{"formula": "CuPt5Si", "sg": "#123", "xc": "SG4", "lowest optical phonon at the zone centre (negative if imaginary) [cm⁻¹]": 61.69}
{"formula": "AuSbAs", "sg": "#198", "case": "P = 1 GPa", "xc": "MS1", "density of states within about 0.4 eV of the Fermi level [states/eV per atom]": 0.375}